First-principles data

r²SCAN gives the (001) SrZr4N6 surface in P2/m an ionization energy of 1.36 eV.
r²SCAN gives the (112) surface of NaCaSbO4 in Pnma an ionization energy of 5.38 eV.
r²SCAN+U+rVV10 predicts that the (0001) surface of RbNi2GeO3(AsO4) in R-3 has an ionization energy of 4.08 eV.
r²SCAN predicts that the (0001) YAl3C3 surface in P-31m has an ionization energy of 1.63 eV.
r²SCAN+rVV10 predicts that the (001) Rb2NaCa4CuI12 surface in C2/m has an ionization energy of 5.86 eV.
r²SCAN predicts that the (010) Be2PN3 surface in Cmc2_1 has an ionization energy of 6.44 eV.
r²SCAN predicts that the (101) CaZnO2 surface in Pnma has an ionization energy of 4.64 eV.
r²SCAN gives the (10-14) RbLaO2 surface in R-3m an ionization energy of 3.50 eV.
r²SCAN+rVV10 predicts that the (001) BaLaSbO surface in P4/nmm has an ionization energy of 3.62 eV.
r²SCAN+U predicts that the (011) FeVO4 surface in Cmcm has an ionization energy of 7.90 eV.
GGA-PBEsol predicts that the (0001) surface of YHf6N9 in R-3 has an ionization energy of 3.26 eV.
r²SCAN predicts that the (001) Gd4Si2O7S3 surface in I4_1/amd has an ionization energy of 6.07 eV.
r²SCAN+rVV10 predicts that the (110) tetragonal SiS2 surface has an ionization energy of 7.00 eV.
r²SCAN+rVV10 predicts that the (0001) Ge2TeI2 surface in R-3m has an ionization energy of 5.42 eV.
r²SCAN+rVV10 predicts that the (10-12) surface of NiAs-type VTe in P63/mmc has an ionization energy of 4.24 eV.
r²SCAN predicts that the (10-10) Mg2Be3(PO4)3(OH)·6H2O surface in P6_3 has an ionization energy of 5.90 eV.